compound, space group, case, method, result
C12H10P2Te2, P1, -, LMBJ, calculated Eg^dir 1.280 eV
C₃H₂₀N₄Se₁₀, "Fmm2, orthorhombic", -, HSE06+D3(BJ), calculated Eg^dir 1.956 eV
YBO2Se, Cmc21, -1.2% uniaxial strain along [010], DFT-PBEsol, me* 1.17 m_0
C₆H₄ClNO, "P2₁, monoclinic", -, DFT (LDA), calculated band-gap energy 0.55 eV